| Compound | Symmetry | Method | Remark | Highest Γ-point phonon frequency [cm^-1] |
|---|---|---|---|---|
| trigonal GaB3N3P | P3m1, trigonal | PET-OMAD-S (machine-learned potential) | without LO-TO splitting | 1048 |
| monoclinic NbBiBa2O6 | C2/m, monoclinic | GGA-PBEsol | without LO-TO splitting | 738 |
| tetragonal AgLi2NaI4 | I-42m, tetragonal | PET-MAD-S 1.6+D3(BJ) (machine-learned potential) | without LO-TO splitting | 296 |
| orthorhombic Pt2LaGe | Cmcm, orthorhombic | GGA-PBEsol | without LO-TO splitting | 250 |
| monoclinic NbZrNO3 | P2_1, monoclinic | MACE-MPA-0 (machine-learned potential) | without LO-TO splitting | 710 |
| PtNi2CuAl2 | P4mm | MACE-MPA-0 (machine-learned potential) | without LO-TO splitting | 301 |
| hexagonal InIrHf | P-62m, hexagonal | GGA-PBEsol | without LO-TO splitting | 210 |
| tetragonal CuNi2Zr | I4/mmm, tetragonal | GGA-PBEsol | without LO-TO splitting | 241 |
| orthorhombic ordered AlP0.4Sb0.6 | Imm2, orthorhombic | MACE-MPA-0 (machine-learned potential) | without LO-TO splitting | 387 |
| orthorhombic Ag4ScY | Cmmm, orthorhombic | GGA-PBEsol | without LO-TO splitting | 213 |
| monoclinic AlVO3 | P2_1/m, monoclinic | PET-OMat-S (machine-learned potential) | not the ground state; without LO-TO splitting | 816 |
| tetragonal Al3Rh2Nb | P4/mmm, tetragonal | PET-OMat-S (machine-learned potential) | without LO-TO splitting | 373 |
| Ti2AgAl3 | P3m1 | EAM (force field) | without LO-TO splitting | 285 |
| rhombohedral AlGa2BAs4 | R3m, rhombohedral | SevenNet-0 (machine-learned potential) | without LO-TO splitting | 524 |
| cubic GaCu2Mn | Fm-3m, cubic | GGA-PBEsol | without LO-TO splitting | 234 |
| monoclinic AlGaInP3 | Cc, monoclinic | PET-OMat-S+D3(BJ) (machine-learned potential) | without LO-TO splitting | 441 |